Computed values

Within PBE, the (010) surface of Fe3Co2Ni in Cmmm, No. 65 (t_film = 5.8 Å) is found to have a density of states within about 0.2 eV of the Fermi level of 1.086 states/eV per atom, a spin polarisation near the Fermi level of -68.25 % and a largest spin moment on one atom of 2.926 μB.